Computed values

Formula  Space group  Case  Method  Remark  Result
amorphous In-Ga-Zn oxide (In:Ga:Zn = 3:2:1)  -  O atom (neighbours Ga at 1.87 Å (which has 4 O), Ga at 1.92 Å (4 O), Ga at 1.92 Å (4 O); 2.65 Å from the defect) at an O vacancy holding one H (charge +1; as H on metal; the missing O was bonded to 2 In and 2 Ga; nearest metals Ga at 2.1 Å, In at 2.2 Å, In at 2.2 Å, Ga at 2.4 Å and In at 3.5 Å)  r²SCAN ΔSCF  not checked against measurements; a learned potential made the glass; without the cell's charged background, about 0.2 eV higher per unit of positive charge  E_B(O 1s) − ⟨E_B(O 1s, defect-free film)⟩ 1.13 eV
amorphous In-Zn-O with In:Zn = 1:5  -  O atom (neighbours Zn at 1.99 Å (which has 4 O), In at 2.05 Å (5 O), In at 2.12 Å (5 O); 3.88 Å from the defect) at an O vacancy holding two H (charge 0; as two H on metals; the missing O was bonded to 1 In and 3 Zn; nearest metals Zn at 2.0 Å, Zn at 2.1 Å, In at 2.4 Å, Zn at 2.6 Å and Zn at 2.6 Å)  HSE06 ΔSCF on r²SCAN geometries  not checked against measurements; a learned potential made the glass  E_B(O 1s) − ⟨E_B(O 1s, defect-free film)⟩ -0.26 eV
In-Ga-Zn oxide (amorphous, 5:1:3 metal atomic ratio)  -  O atom (neighbours Zn at 2.11 Å (which has 4 O), In at 2.12 Å (5 O), Zn at 2.20 Å (5 O), In at 2.32 Å (5 O); 2.54 Å from the defect) at an O vacancy (charge +2; the missing O was bonded to 3 In; nearest metals In at 2.3 Å, In at 2.6 Å, In at 2.6 Å, Zn at 2.9 Å and In at 2.9 Å)  LAK ΔSCF on r²SCAN geometries  not checked against measurements; a learned potential made the glass; without the cell's charged background, about 0.2 eV higher per unit of positive charge  E_B(O 1s) − ⟨E_B(O 1s, defect-free film)⟩ 0.02 eV
alpha-quartz SiO2  P3221  Te on O's site, charge 0, atom: O with 2 Si at 1.61 to 1.63 Å, 3.5 Å from the defect  HSE06 ΔSCF on r²SCAN geometries  such values missed their lab check  ΔBE(O 1s) vs. defect-free bulk -0.05 eV